Ni at the (10-11)[1-210] symmetric tilt grain boundary in hcp Ru, one solute atom per 0.66 nm² | r²SCAN (remark: this method missed its lab check) | ΔE_seg for the most stable segregation site, bulk Ru substitutional reference (negative = attractive): -0.48 eV